Computed values

At the DFT-LDA level, Ga4B2Sb5P in P1 shows an average nearest-neighbor distance for antimony atoms of 2.289 Å.
According to GGA-PBEsol, a (10-10)-oriented film of Ti (titanium) (approximately 13 Å thick) has a work function φ of 3.9 eV.
According to DFT-LDA, TiMoWSnS8 in P-1 (remark: doubtful: it includes the strain energy of another functional's geometry) has a formation enthalpy of -0.8 eV/atom.
According to r2SCAN meta-GGA, NaNCO in R3m has a calculated smallest direct gap of 5.182 eV.
According to GGA-PBEsol, the diamond cubic silicon(110) surface in Fd-3m (d_slab = 15.4 Å, hydrogen termination) has a valence band maximum below the vacuum level of 4.6 eV.
At the rev-vdW-DF2 level, a neutral P-on-S antisite in BPS4 in I222 (under +2.4% of biaxial strain in the (001) plane, 36-atom cell) shows a mean outward displacement of first-shell atoms from the defect site of -0.009 Å and a maximum host-atom displacement of 0.077 Å.
At the GGA-PBEsol level, the (001) facet of RuAl (ruthenium aluminide) in P2_13 (slab thickness = 4.8 Å) shows a work function φ of 4.4 eV.
At the MACE-MPA-0 (machine-learned potential) level, MoP in P-6m2 shows a formation enthalpy of -0.7 eV/atom.